DFT results

Sc–Se pair (neutral atoms, isolated), most stable electronic state found, E = 0 for the dissociated atoms; scalar-relativistic CCSD(T) (remark: not checked against measurements); energy relative to the separated atoms at R = 0.25 Å: 7784.1 eV; energy relative to the separated atoms at R = 0.3 Å: 5066.7 eV; energy relative to the separated atoms at R = 0.35 Å: 3495.4 eV; energy relative to the separated atoms at R = 0.4 Å: 2503.8 eV; energy relative to the separated atoms at R = 0.45 Å: 1761.3 eV; energy relative to the separated atoms at R = 0.5 Å: 1262.3 eV
V–Cr pair (neutral atoms, isolated), most stable electronic state found, E = 0 for the dissociated atoms; scalar-relativistic LDA (remark: not checked against measurements); energy relative to the separated atoms at R = 1.8 Å: -3.677 eV
Sb–Xe pair (neutral atoms, isolated), most stable electronic state found, E = 0 for the dissociated atoms; scalar-relativistic Hartree-Fock (remark: not checked against measurements); energy relative to the separated atoms at R = 3.75 Å: 0.196 eV; energy relative to the separated atoms at R = 4 Å: 0.104 eV
an isolated pair of neutral Be and Na atoms, lowest electronic state found, relative to the separate atoms; scalar-relativistic LDA (remark: not checked against measurements); energy relative to the separated atoms at R = 0.05 Å: 9150.7 eV; energy relative to the separated atoms at R = 0.07 Å: 5872.5 eV; energy relative to the separated atoms at R = 0.1 Å: 3530.6 eV; energy relative to the separated atoms at R = 0.125 Å: 2492.1 eV; energy relative to the separated atoms at R = 0.15 Å: 1834.5 eV; energy relative to the separated atoms at R = 0.2 Å: 1086.5 eV
N–Ge pair (neutral atoms, isolated), most stable electronic state found, E = 0 for the dissociated atoms; scalar-relativistic ωB97M-V (remark: not checked against measurements); energy relative to the separated atoms at R = 0.4 Å: 889.0 eV; energy relative to the separated atoms at R = 0.45 Å: 627.1 eV; energy relative to the separated atoms at R = 0.5 Å: 452.5 eV; energy relative to the separated atoms at R = 0.6 Å: 251.0 eV; energy relative to the separated atoms at R = 0.7 Å: 148.6 eV; energy relative to the separated atoms at R = 0.8 Å: 90.60 eV
an isolated pair of neutral Cl and Te atoms, lowest electronic state found, relative to the separate atoms; scalar-relativistic ωB97M-V (remark: not checked against measurements); energy relative to the separated atoms at R = 0.6 Å: 947.9 eV; energy relative to the separated atoms at R = 0.7 Å: 567.2 eV; energy relative to the separated atoms at R = 0.8 Å: 353.3 eV; energy relative to the separated atoms at R = 0.9 Å: 230.8 eV; energy relative to the separated atoms at R = 1 Å: 155.2 eV; energy relative to the separated atoms at R = 1.1 Å: 105.6 eV
P–Kr pair (neutral atoms, isolated), most stable electronic state found, E = 0 for the dissociated atoms; scalar-relativistic CCSD(T) (remark: not checked against measurements); energy relative to the separated atoms at R = 0.2 Å: 10138.0 eV; energy relative to the separated atoms at R = 0.25 Å: 6262.2 eV; energy relative to the separated atoms at R = 0.3 Å: 4069.7 eV; energy relative to the separated atoms at R = 0.35 Å: 2786.0 eV; energy relative to the separated atoms at R = 0.4 Å: 1998.9 eV; energy relative to the separated atoms at R = 0.45 Å: 1485.6 eV
Cl–Ru pair (neutral atoms, isolated), most stable electronic state found, E = 0 for the dissociated atoms; scalar-relativistic LDA (remark: not checked against measurements); energy relative to the separated atoms at R = 1.2 Å: 37.41 eV; energy relative to the separated atoms at R = 1.3 Å: 21.97 eV; energy relative to the separated atoms at R = 1.4 Å: 12.11 eV; energy relative to the separated atoms at R = 1.5 Å: 5.775 eV; energy relative to the separated atoms at R = 1.6 Å: 1.467 eV; energy relative to the separated atoms at R = 1.8 Å: -2.976 eV
Co–Lu pair (neutral atoms, isolated), most stable electronic state found, E = 0 for the dissociated atoms; scalar-relativistic PBE0 (remark: not checked against measurements); energy relative to the separated atoms at R = 1.3 Å: 23.10 eV; energy relative to the separated atoms at R = 1.4 Å: 12.42 eV; energy relative to the separated atoms at R = 1.5 Å: 6.191 eV; energy relative to the separated atoms at R = 1.6 Å: 2.663 eV; energy relative to the separated atoms at R = 1.8 Å: -0.198 eV; energy relative to the separated atoms at R = 2 Å: -1.120 eV
an isolated pair of neutral Zr and Cd atoms, lowest electronic state found, relative to the separate atoms; scalar-relativistic ωB97M-V (remark: not checked against measurements); energy relative to the separated atoms at R = 0.7 Å: 955.2 eV; energy relative to the separated atoms at R = 0.8 Å: 567.6 eV; energy relative to the separated atoms at R = 0.9 Å: 343.5 eV; energy relative to the separated atoms at R = 1 Å: 215.2 eV; energy relative to the separated atoms at R = 1.1 Å: 139.2 eV; energy relative to the separated atoms at R = 1.2 Å: 92.21 eV
Kr–Mo pair (neutral atoms, isolated), most stable electronic state found, E = 0 for the dissociated atoms; scalar-relativistic r2SCAN (remark: not checked against measurements); energy relative to the separated atoms at R = 3.5 Å: 0.010 eV
Br–Tl pair (neutral atoms, isolated), most stable electronic state found, E = 0 for the dissociated atoms; scalar-relativistic ωB97M-V (remark: not checked against measurements); energy relative to the separated atoms at R = 0.35 Å: 9701.2 eV; energy relative to the separated atoms at R = 0.4 Å: 6703.4 eV; energy relative to the separated atoms at R = 0.45 Å: 4730.0 eV; energy relative to the separated atoms at R = 0.5 Å: 3367.5 eV; energy relative to the separated atoms at R = 0.6 Å: 1808.8 eV; energy relative to the separated atoms at R = 0.7 Å: 1052.8 eV